First-principles data

With DFT-PBEsol, we obtain for the (101)[010] symmetrical tilt grain boundary in C11b MoSi2 (remark: not checked against measurements; the cut leaves faces that lie above the crystal's plain ones) a work of separation (W_sep) of 5.23 J/m².
With RPBE, we obtain for the fcc Al(111) / 8 C atoms per nm² / fcc Al(111) junction (listed from the bottom up, close-packed rows parallel, the two leads aligned) (remark: the same calculation in r2SCAN missed its lab check; an idealized interface; the parted faces rebuild) a minimum work of separation of 1.70 J/m².
With DFT-r2SCAN, we obtain for the Σ37 (610)[001] symmetric tilt grain boundary in rock-salt TiN (remark: not checked against measurements; the work of separation may be too high; may not be converged) a work of separation (W_sep) of 1.44 J/m².
With DFT-PBEsol, we obtain for the Mo-Mo contact between bcc (110) faces with interfacial Cl at 7.1 at/nm² (bottom-to-top order, close-packed directions parallel) (remark: the same calculation in r2SCAN missed its lab check; an idealized interface) a minimum work of separation of 1.81 J/m².
With DFT-r2SCAN, we obtain for the (41-52) twin boundary in WC-type WC (remark: not checked against measurements) a work of separation (W_sep) of 4.45 J/m².
With DFT-PBEsol, we obtain for the Σ49 (9-14)[11-2] symmetric tilt grain boundary in bcc W (remark: not checked against measurements) a work of separation (W_sep) of 5.27 J/m².
With DFT-PBEsol, we obtain for the Si-terminated fluorite CoSi2(111)/H/Si-terminated fluorite CoSi2(111) junction with 8.2 H atoms/nm² (bottom-up layer sequence, 0° between close-packed rows, leads aligned with one another) (remark: the same calculation in r2SCAN missed its lab check; an idealized interface) a minimum work of separation of 2.58 J/m².
With DFT-r2SCAN, we obtain for the (011) twin boundary in NiSi of MnP structure type (remark: not checked against measurements) a work of separation (W_sep) of 3.16 J/m².
With RPBE, we obtain for the (11-24)[1-100] symmetric tilt grain boundary in AlB2-type TiB2 (remark: not checked against measurements; a lower structure may exist; the cut leaves faces that lie above the crystal's plain ones) a work of separation (W_sep) of 4.39 J/m².
With DFT-PBEsol, we obtain for the Σ5 (001) twist grain boundary in CsCl-type IrAl (remark: not checked against measurements; a lower structure may exist) a work of separation (W_sep) of 3.76 J/m².
With DFT-PBEsol, we obtain for Ru (hcp) bicrystal with a (33-62) symmetric tilt boundary, rotation axis [1-100] (remark: not checked against measurements) a work of separation (W_sep) of 5.66 J/m².
With RPBE, we obtain for the D513 Ni2Al3(11-20) / 7.4 F atoms per nm² / D513 Ni2Al3(11-20) junction (bottom-to-top order, close-packed directions parallel) (remark: the same calculation in r2SCAN missed its lab check; an idealized interface; a lower structure may exist) a minimum work of separation of 1.35 J/m².
With DFT-r2SCAN, we obtain for Hf (hcp) bicrystal with a (11-21) symmetric tilt boundary, rotation axis [1-100] (remark: not checked against measurements) a work of separation (W_sep) of 3.79 J/m².
With DFT-r2SCAN, we obtain for the HfN (B1) Σ3(110)/(114)[1-10] ATGB (remark: not checked against measurements; a lower structure may exist; the cut leaves faces that lie above the crystal's plain ones) a work of separation (W_sep) of 4.24 J/m².
Calculations on the Σ51 (117)[1-10] symmetric tilt grain boundary in rock-salt ZrN with DFT-r2SCAN (remark: not checked against measurements; the cut leaves faces that lie above the crystal's plain ones) yield a work of separation (W_sep) of 2.32 J/m².
With DFT-PBEsol, we obtain for the (21-31) twin boundary in hcp Re (remark: not checked against measurements) a work of separation (W_sep) of 5.72 J/m².
Calculations on the Σ57 (227)[1-10] symmetric tilt grain boundary in CsCl-type RhAl with DFT-r2SCAN (remark: not checked against measurements) yield a work of separation (W_sep) of 3.38 J/m².
With DFT-HSE06, we obtain for the (110) twin boundary in m-HfO2 (remark: not checked against measurements; a lower structure may exist; the cut leaves faces that lie above the crystal's plain ones) a work of separation (W_sep) of 2.83 J/m².
Calculations on the Σ9 (221)[1-10] symmetric tilt grain boundary in CsCl-type RuAl with DFT-r2SCAN (remark: not checked against measurements) yield a work of separation (W_sep) of 3.98 J/m².
Calculations on Au (fcc) Σ=3 asymmetric tilt boundary, GB planes (77-5)/(-1 -1 11), rotation axis [1-10] with DFT-r2SCAN (remark: not checked against measurements; the work of separation may be too high; may not be converged) yield a work of separation (W_sep) of 1.60 J/m².
With RPBE, we obtain for the fcc Cu grain boundary (Σ11, asymmetric tilt, planes (554)/(-1-18), rotation axis [1-10]) (remark: not checked against measurements; may depend on the cell's size) a work of separation (W_sep) of 1.98 J/m².
Calculations on Ti (hcp) bicrystal with a (10-14) symmetric tilt boundary, rotation axis [1-210] with RPBE (remark: not checked against measurements; the work of separation may be too high; may not be converged; may depend on the cell's size) yield a work of separation (W_sep) of 3.20 J/m².
Calculations on the Σ25 (430)[001] symmetric tilt grain boundary in diamond-cubic C with DFT-HSE06 (remark: not checked against measurements) yield a work of separation (W_sep) of 8.30 J/m².
Calculations on the (1 1 10)[1-10] symmetrical tilt grain boundary in C11b WSi2 with DFT-r2SCAN (remark: not checked against measurements) yield a work of separation (W_sep) of 3.13 J/m².
Calculations on the (41-51) twin boundary in TaN of WC structure type with RPBE (remark: not checked against measurements; a lower structure may exist) yield a work of separation (W_sep) of 2.32 J/m².
Calculations on the Σ9 (111)/(-1-15)[1-10] asymmetric tilt grain boundary in diamond-cubic Si with DFT-PBEsol (remark: not checked against measurements) yield a work of separation (W_sep) of 2.56 J/m².
With RPBE, we obtain for the Σ17(530)[001] STGB in fcc Ag (remark: not checked against measurements) a work of separation (W_sep) of 0.96 J/m².
Calculations on the Σ83 (735)[11-2] symmetric tilt grain boundary in rock-salt TaC with DFT-r2SCAN (remark: not checked against measurements) yield a work of separation (W_sep) of 3.96 J/m².
Calculations on the [1-10]-axis Σ3 (110)/(114) asymmetric tilt CSL boundary in Nb (bcc) with DFT-PBEsol (remark: not checked against measurements) yield a work of separation (W_sep) of 3.86 J/m².
Calculations on the (21-31) twin boundary in MoP of WC structure type with RPBE (remark: not checked against measurements) yield a work of separation (W_sep) of 2.60 J/m².
With DFT-PBEsol, we obtain for the (321) twin boundary in rutile SnO2 (remark: not checked against measurements) a work of separation (W_sep) of 1.85 J/m².
With RPBE, we obtain for the fcc Rh grain boundary (Σ11, asymmetric tilt, planes (441)/(-2-25), rotation axis [1-10]) (remark: not checked against measurements; a lower structure may exist; the work of separation may be too high; may not be converged; may depend on the cell's size) a work of separation (W_sep) of 3.23 J/m².